Calculated properties

With hybrid DFT (HSE06), we obtain for Mg on Ti's site next to Mg on Ti's site in rutile TiO2 (P42/mnm) (charge -1, spin 1/2, about C1 symmetry, nucleus: Mg with 6 O at 1.90 to 2.07 Å, part of the defect, 2.07 Å from the atom with the most spin) (remark: this charge is never the stable one; the isotropic part lacks core polarization) a ²⁵Mg A-tensor eigenvalue closest to zero of 1.29 MHz, a magnesium-25 hyperfine interaction along the principal axis of second-strongest coupling of 1.88 MHz and a largest-magnitude principal value of the ²⁵Mg hyperfine tensor of 2.14 MHz.

With hybrid DFT (HSE06), we obtain for Ag substituting for Mg in MgO (charge +1, spin 1, about Oh symmetry, nucleus: Mg with 6 O at 2.06 to 2.11 Å, 4.25 Å from the atom with the most spin, mean of 6 alike) (remark: the isotropic part lacks core polarization) a ²⁵Mg A-tensor eigenvalue closest to zero of -0.56 MHz, a magnesium-25 hyperfine interaction along the principal axis of second-strongest coupling of -0.56 MHz and a largest-magnitude principal value of the ²⁵Mg hyperfine tensor of -1.39 MHz.

With hybrid DFT (HSE06), we obtain for Mg on Hf's site next to Sr on Hf's site in HfZrO4 (Pc) (polar orthorhombic phase, Hf and Zr in alternate (001) planes, charge -1, spin 1/2, about C1 symmetry, nucleus: Mg with 7 O at 1.92 to 2.31 Å, part of the defect, 2.13 Å from the atom with the most spin) (remark: this charge is never the stable one; the isotropic part lacks core polarization) a ²⁵Mg A-tensor eigenvalue closest to zero of 1.73 MHz, a magnesium-25 hyperfine interaction along the principal axis of second-strongest coupling of 2.43 MHz and a largest-magnitude principal value of the ²⁵Mg hyperfine tensor of 2.51 MHz.

With hybrid DFT (HSE06), we obtain for a pair made of Zr substituting for Al and Mg substituting for Al in α-Al2O3 (charge -1, spin 1/2, about C1 symmetry, nucleus: Mg with 6 O at 1.92 to 2.13 Å, part of the defect, 2.83 Å from the atom with the most spin) (remark: the isotropic part lacks core polarization) a ²⁵Mg A-tensor eigenvalue closest to zero of -0.25 MHz, a magnesium-25 hyperfine interaction along the principal axis of second-strongest coupling of 0.37 MHz and a largest-magnitude principal value of the ²⁵Mg hyperfine tensor of 0.41 MHz.